First-principles data

When Cs2MgH4 [I4/mmm, #139] is calculated with DFT-r2SCAN, the per-axis rms displacement of Cs atoms from equilibrium at 298 K is 0.137 Å, the per-axis rms displacement of Mg atoms from equilibrium at 298 K is 0.127 Å and the per-axis rms displacement of H atoms from equilibrium at 298 K is 0.180 Å.
We ran HSE06 with spin–orbit coupling on electrons as charge carriers in TiRuGe [Ima2, #46] and found that its peak thermoelectric power factor per relaxation time at 600 K is 0.15 ×10¹⁰ W/(m K² s) and its peak thermoelectric power factor per relaxation time at 900 K is 0.96 ×10¹⁰ W/(m K² s).